First-principles data

Formula; Space group; Case; Functional; Result
TaZnAl2; P4/mmm; -; MS2; "D(E) averaged from about 0.2 eV below to about 0.2 eV above E_F 0.449 states/eV per atom; avg. Fermi velocity v_F 5.925 10⁵ m/s"
CO2; #64; at a pressure of 1 GPa; PBE0; calculated band gap 9.31 eV
C4H12Cl2CoN20; #104; at a pressure of 8 GPa; DFT (r2SCAN); largest atomic spin magnetic moment 0.877 Bohr magnetons
PdCo2Mn; #156; -; PBEsol+SOC; "D(E) averaged from about 0.2 eV below to about 0.2 eV above E_F 1.160 states/eV per atom; largest atomic spin magnetic moment 3.232 Bohr magnetons; largest absolute orbital contribution to an atom's magnetic moment 0.108 Bohr magnetons"